Task: estimate the B3LYP-D4/C-PCM with 12 explicit outer waters result for aqueous [CoI(H2O)5]⁺ (octahedral, quartet).
Answer: average cobalt–iodine bond length 2.882 Å, ⟨r(Co–OH2)⟩ 2.139 Å, hydrogen-bond number NHB (donor: solute, acceptor: outer waters) 9 and count of accepted hydrogen bonds from outer-sphere water 5